compound & symmetry & system & functional & remark & result \\
\hline
InGaZnO$_{4}$ with an amorphous structure & - & O atom (neighbours Ga at 1.80 Å (which has 4 O), Zn at 1.93 Å (4 O), In at 2.15 Å (4 O); 3.04 Å from the defect) at an O vacancy (charge +1; the missing O was bonded to 2 In, 1 Ga and 1 Zn; nearest metals In at 2.0 Å, Zn at 2.2 Å, Ga at 2.3 Å, In at 2.8 Å and Zn at 3.2 Å) & HSE06 on r2SCAN geometries & a learned potential made the glass; it may ionize in a larger cell; this form is never the stable one in HSE06 & l = 0 component of the spin population in the atom's PAW augmentation sphere 0.009 electrons; on-site p spin magnetisation within the PAW radius 0.051 electrons \\
SiHCl$_{3}$* dissociation to SiHCl$_{2}$* + Cl* at the (110) surface of molybdenum & - & - & RPBE//rev-vdW-DF2 & the path may rise further; it probably has a faster way to split; only an estimate, as no saddle converged; further bonds break past the saddle; the top lies below the separated reactants or products & E$_{TS}$ − E(gas-phase reactant) 0.38 eV \\
cubic iridium & Fm$\bar{3}$m & He at a vacancy trap site, He at a site neighboring 12 Ir & RPBE on rescaled r2SCAN geometries & not checked against measurements & ZPE-uncorrected E$_{bind}$(He_i–vacancy) with attraction taken as positive 4.90 eV; trapping energy of interstitial helium at the vacancy (positive if trapping is favourable, including r2SCAN zero-point energy) 4.92 eV \\
t-phase ZrO$_{2}$ (P42/nmc) with 6.25% La (cation-site basis) and 1.56% compensating O vacancies (O-site basis) & - & epitaxial constraint: polar phase (111), biaxial strain -3%, orientation of lowest energy for this phase, 1 SQS, Zr$_{30}$La$_{2}$O$_{63}$ & DFT (PBEsol) & the same calculation in r2SCAN+rVV10 missed its lab check; the tetragonal cell is distorted, and is tetragonal only on average; functionals disagree widely & ⟨ε^S⟩, static relative permittivity 92.5; static permittivity normal to the film at fixed strain, with its fourfold axis at about 55° to the film's normal 166.1; smallest principal component of the clamped static dielectric tensor 19.5; ε$_{2}$^S (static, ε$_{1}$^S ≤ ε$_{2}$^S ≤ ε$_{3}$^S, principal values) 33.0; maximum principal value of the clamped static dielectric tensor (constant strain) 225.0 \\
H at an interstitial site in amorphous In-W oxide (In:W = 14:1 at. ratio) & - & model 1 (156 atoms/cell) & DD-PBE0 & a learned potential made the glass; not checked against measurements & +1/-1 charge-state transition level measured downward from the CBM (each charge at its preferred site, non-hydride configurations excluded at -1) -1.07 eV; (+1/-1) charge transition level below the conduction band minimum, between the most stable site of each charge state -0.69 eV \\
gas-phase abstraction pathway from WBr5 + CH3 to WBr4 + CH3Br & - & - & transition-state theory with Eckart tunneling on PBE0-D3(BJ)//ωB97X-D3(BJ) & not checked against measurements; overstated, as the saddle lies below the reactants; strong spin-orbit coupling is left out & log₁₀[k$_{∞}$(100 °C)/(cm³ molec⁻¹ s⁻¹)] -11.3; log₁₀[k$_{∞}$(200 °C)/(cm³ molec⁻¹ s⁻¹)] -11.6; log₁₀[k$_{∞}$(300 °C)/(cm³ molec⁻¹ s⁻¹)] -11.7; log₁₀[k$_{∞}$(400 °C)/(cm³ molec⁻¹ s⁻¹)] -11.8 \\
a-Al$_{2}$O$_{3}$ with 7.2 F/nm² & - & inhibitor layer of aniline (bound by aniline → aniline*), slab cell with a surface area of 1.11 nm² & optB88-vdW//r2SCAN+rVV10 & r2SCAN+rVV10 missed its lab check on layers' densities and losses; one more molecule would fit; one patch of a glass that a learned potential made; the slab has a lower form & saturation uptake per unit area, until sites run out or further molecules gain over 0.5 eV less than the first 0.9 molecules per nm² \\
c-boron monophosphide & - & yttrium dopant on a boron site (Y$_{B}$) & DD-RSH-CAM & not converged with the cell's size; a charge may not be stable & E(2+/1+) - E$_{VBM}$ 0.29 eV; E$_{CBM}$ - E(2+/1+) 1.66 eV \\
Co ad-cluster of 5 atoms on Ag(111) & - & most stable flat-lying geometry & r2SCAN+rVV10 & - & shortest Co-Co distance in the cluster 2.34 angstrom; nearest-neighbour distance to surface Ag 2.58 angstrom; cluster net charge from Bader analysis 0.60 e; net Hirshfeld spin moment of the cluster 10.5 μ_B; E$_{adh}$, frozen free-cluster reference (positive = bound) 6.76 eV \\
low-cristobalite SiO$_{2}$ (101) facet terminated by single silanols at 4.9/nm² & - & Cl atom (in Cl5Si2; bonded to Si; one of 5 alike) of the adsorbed product of the step O-H* + Si2Cl6 → O-Si(SiCl3)Cl2* + HCl (SiCl3 = trichlorosilyl), surface coverage 0.61 nm⁻² & r2SCAN ΔSCF on r2SCAN+rVV10 geometries & its lab check passed, but had no case like this; the product may have lower forms & Cl 2p3/2 XPS peak position on a binding-energy scale zeroed at the adsorbate-free surface's vacuum level and calibrated with one measured line 206.04 eV \\
gallium mononitride & - & boron dopant on a gallium site paired with a hydrogen interstitial defect (B$_{Ga}$–H$_{i}$), charge +1, Cs symmetry, atom: the defect's H, with 1 N as neighbours & r2SCAN meta-GGA & - & largest principal self-force constant with all other atoms frozen 43.1 eV/Å²; on-site IFC (intermediate axis, other atoms fixed) 2.20 eV/Å²; on-site force constant along the softest direction (all other atoms fixed) 1.95 eV/Å²; harmonic ZPE(H) − ZPE(D) 87 meV \\
the gas-phase reaction AsH2Ph → AsH2 + Ph & - & - & PBE0-D3(BJ) & not checked against measurements & bond-breaking enthalpy at 298 K 299.3 kJ mol⁻¹; entropy change of the reaction at 298 K and 1 bar 161 J/(mol K) \\
the gas-phase dissociation Al(EtCp)Me → AlMe + EtCp & - & - & ωB97M-V//ωB97X-D3(BJ) & not checked against measurements & bond dissociation energy D_0 1.86 eV \\
the reaction NHNH* → 2 NH* on Mo/N-terminated β-Mo2N(001) & - & - & RPBE//rev-vdW-DF2 & not checked against measurements & reaction energy for separately adsorbed reactants and products -1.29 eV \\
EI fragmentation SbCl$_{3}$(PH$_{3}$) + e⁻ → [PH$_{3}$]⁺ + SbCl$_{3}$ + 2e⁻ (gas phase) & - & - & CCSD(T)//ωB97X-D3(BJ) & not checked against measurements & 0 K thermochemical threshold energy 9.93 eV \\
aqueous-phase B–F bond scission of [B(OH)$_{3}$-F]⁻ by OH⁻ & - & reactants plus 3 explicit H2O, etchant conc. 1 M, dissociative mechanism & LC-ωPBE-D3(BJ)/SMD//B3LYP-D4 & this method missed its lab check; continuum solvation is poor at so high a charge & ΔG$_{RC}$ relative to isolated reactants (T = 25 °C) 43.8 kJ mol⁻¹; Gibbs energy of the first transition state relative to the separated reactants (B-F breaks, 25 °C) 59.4 kJ/mol; free-energy change at 25 °C from the separated reactants to the intermediate with the bond broken and the site left vacant 27.9 kJ mol⁻¹; Gibbs free energy ΔG at 25 °C of the second transition state, in which the B–O bond forms and hydrogen is transferred, referenced to infinitely separated reactants 66.2 kJ mol⁻¹; ΔG(separated reactants → product complex) at 25 °C 5.3 kJ mol⁻¹ \\
InP & F-43m & intrinsic stacking fault on (111) & HSE06 on r2SCAN geometries & - & planar fault energy 17.3 mJ/m² \\
Al (fcc) Σ=3 symmetric tilt GB, GB plane (111), rotation axis [1$\bar{1}$0] & - & - & r2SCAN meta-GGA & this method missed its lab check; sensitive to the k-points & grain boundary energy 0.067 J/m2; volume expansion per unit grain boundary area 0.02 angstrom \\
amorphous In-Ga-Zn-O (In:Ga:Zn = 2:1:1) & - & In atom (neighbours O at 2.07, 2.16, 2.22, 2.31 and 2.42 Å; H at 1.88 Å; nearest metal Zn at 3.01 Å; 1.88 Å from the defect) at an O vacancy holding two H (charge 0; as two H on metals; the missing O was bonded to 2 In and 2 Zn; nearest metals Zn at 2.0 Å, In at 2.1 Å, In at 2.2 Å, Zn at 2.5 Å and Zn at 3.4 Å) & HSE06 on r2SCAN geometries & such values missed their lab check, which had only other elements; a learned potential made the glass & C_Q (e²qQ/h) of ¹¹⁵In 203 MHz; electric field gradient asymmetry parameter 0.40 \\
aqueous cleavage of the In-O bond of In(OH)2(H2O)-OSn(OH)3 (a cluster model of an oxide of In, Ga, Zn or Sn, such as IGZO or ITO) by H2O2 (keeping its O-O bond) & - & 3 added explicit waters, c(etchant) = 1 mol/L, via initial addition of the new group to the metal & ωB97M-V/C-PCM//B3LYP-D4 & this method missed its lab check; the change with temperature is unreliable; the metal has fewer neighbors than in many solids, so may react far more easily than its film; the metal may hold too few waters; ωB97M-V's barriers on metals are below measured ones; forms with a further bridge, which can be much lower, were left out & log10 k (Eyring, per bond, k in s⁻¹, 80 °C, 1 M etchant) 4.8 \\
N dangling bond (backed by three Si) near the interface of Si3N4 on Si(111) & - & 5.2 Å into the amorphous Si3N4 from interface 1, total charge 0, reaction: N• + H2 → N-H + H & r2SCAN meta-GGA & one path at one site in one model; not checked against measurements & energy of the transition state relative to the neutral passivated site alone and a free H atom 0.21 eV; energy of the final state relative to the neutral passivated site alone and a free H atom 0.03 eV \\
reaction TiCpCl* → TiCl* + (Cp)* on N/Ti-terminated TiN(100) & - & - & harmonic transition-state theory on r2SCAN+rVV10//rev-vdW-DF2 & the same calculation in rev-vdW-DF2 missed its lab check on barriers & log₁₀ of the forward rate constant k$_{f}$ (s⁻¹) at 200 °C -9.4; log₁₀ of the forward rate constant k$_{f}$ (s⁻¹) at 300 °C -5.3; log₁₀ of the forward rate constant k$_{f}$ (s⁻¹) at 400 °C -2.4; log₁₀(k_−1/s⁻¹), reverse step, per site with θ = 1 for each reacting adsorbate, T = 300 °C 9.5 \\
reaction VH$_{2}$(g) + e⁻ → VH⁻(g) + H(g) & - & - & B2GP-PLYP-D3(BJ)//ωB97X-D3(BJ) & not checked against measurements & 0 K thermochemical threshold energy 1.91 eV \\
amorphous In-Ga-Zn oxide (In:Ga:Zn = 4:2:3) & - & O atom (bonded to 2 Ga and 2 Zn; to 1 In, 2 Ga and 1 Zn without the defect; 2.23 Å from the defect) at interstitial H (charge -1; as a hydroxyl; nearest metals Ga at 2.3 Å, Zn at 2.5 Å, Zn at 2.5 Å, Zn at 2.5 Å and Ga at 2.6 Å) & LAK on r2SCAN geometries & such values missed their lab check; a learned potential made the glass; it may ionize in a larger cell; metals trap two of the electrons, and in HSE06 such forms are almost never as stable as charge +1 & ¹⁷O quadrupolar coupling constant C_Q -2.14 MHz \\